First-principles data

We ran r²SCAN on the (001) facet of D011 nickel trialuminide (12.0 Å thick film) and found that its density of electronic states g(E) within roughly 0.2 eV on either side of the Fermi level is 0.301 states/eV per atom.